{"formula": "anatase titanium dioxide", "sg": "I41/amd", "case": "point defect Co_i", "xc": "the study of a defect (r2SCAN, against HSE06's band edges)", "ΔEf of the defect at midgap under optimal growth conditions for its formation [eV]": -1.51, "interstitial formation energy at mid-gap (elemental reference) [eV]": -1.51}
{"formula": "moissanite-6H (silicon carbide)", "case": "point defect Ti_Si", "xc": "the study of a defect (r2SCAN, against HSE06's band edges)", "ΔEf of the defect at midgap under optimal growth conditions for its formation [eV]": 2.26, "ΔHf of the defect at EF = E_VBM + Eg/2 on its energetically preferred site, in its most favorable growth limit [eV]": 2.26}
{"formula": "Al4 Ga2 O9", "sg": "P-3c1", "case": "point defect Cu_i", "xc": "the study of a defect (r2SCAN, against HSE06's band edges, with one trapped carrier's self-interaction removed)", "ΔEf of the defect at midgap under optimal growth conditions for its formation [eV]": 4.56, "mid-gap formation enthalpy ΔHf of the Cu interstitial (Δμ_Cu = 0 relative to the element) [eV]": 4.56}
{"formula": "GeSe2 (germanium diselenide)", "sg": "Fdd2", "case": "point defect Ga_Ge", "xc": "the study of a defect (r2SCAN+rVV10, against HSE06's band edges, with one trapped carrier's self-interaction removed)", "ΔEf of the defect at midgap under optimal growth conditions for its formation [eV]": 0.34}
{"formula": "ZrO2 (zirconia)", "sg": "Pca21", "case": "point defect Ag_Zr", "xc": "the study of a defect (r2SCAN, against HSE06's band edges)", "ΔEf of the defect at midgap under optimal growth conditions for its formation [eV]": 1.73}
{"formula": "Cd1 Cu2 Ge1 Se2 Te2", "sg": "C2", "case": "point defect H_i", "xc": "the study of a defect (r2SCAN+rVV10, against HSE06's band edges)", "ΔEf of the defect at midgap under optimal growth conditions for its formation [eV]": 1.68}
{"formula": "2H-tungsten diselenide", "case": "vanadium atom occupying a W lattice site", "xc": "the study of a defect (r2SCAN+rVV10, against HSE06's band edges)", "ΔEf of the defect at midgap under optimal growth conditions for its formation [eV]": -0.13}
{"formula": "Al3 Ga1 O6", "sg": "P-1", "case": "point defect Al_Ga", "xc": "the study of a defect (r2SCAN, against HSE06's band edges, with one trapped carrier's self-interaction removed)", "ΔEf of the defect at midgap under optimal growth conditions for its formation [eV]": -0.02}
{"formula": "Ag1 Ga1 S1 Te1", "sg": "Cc", "case": "point defect Li_Ga", "xc": "the study of a defect (r2SCAN+rVV10, against HSE06's band edges)", "ΔEf of the defect at midgap under optimal growth conditions for its formation [eV]": 1.35}
{"formula": "Ag2MgSiTe4", "sg": "I-42m", "case": "Co on Si's site", "xc": "the study of a defect (r2SCAN+rVV10, against HSE06's band edges)", "ΔEf of the defect at midgap under optimal growth conditions for its formation [eV]": 1.80}
{"formula": "As1 In4 Sb3", "sg": "P-43m", "case": "point defect Ge_Sb", "xc": "the study of a defect (r2SCAN+rVV10, against HSE06's band edges)", "ΔEf of the defect at midgap under optimal growth conditions for its formation [eV]": 0.44}
{"formula": "α-arsenic triselenide", "case": "point defect Pd_As", "xc": "the study of a defect (r2SCAN+rVV10, against HSE06's band edges)", "ΔEf of the defect at midgap under optimal growth conditions for its formation [eV]": 1.51}
{"formula": "Ag2 Ge1 Hg1 S1 Te3", "sg": "Cm", "case": "point defect Zn_i", "xc": "the study of a defect (r2SCAN+rVV10, against HSE06's band edges)", "ΔEf of the defect at midgap under optimal growth conditions for its formation [eV]": 1.68, "interstitial formation energy at mid-gap (elemental reference) [eV]": 0.32}
{"formula": "In1 Sb1 Se3", "sg": "Pnma", "case": "point defect Si_In", "xc": "the study of a defect (r2SCAN, against HSE06's band edges)", "ΔEf of the defect at midgap under optimal growth conditions for its formation [eV]": 0.23}
{"formula": "Al7 Ga1 O12", "sg": "R-3", "case": "point defect Mn_i", "xc": "the study of a defect (r2SCAN, against HSE06's band edges)", "ΔEf of the defect at midgap under optimal growth conditions for its formation [eV]": 5.26, "interstitial formation energy at mid-gap (elemental reference) [eV]": 4.54}
{"formula": "Mg8ZnN6", "sg": "P63/mcm", "case": "Cu on Zn's site", "xc": "the study of a defect (r2SCAN, against HSE06's band edges)", "ΔEf of the defect at midgap under optimal growth conditions for its formation [eV]": 2.03}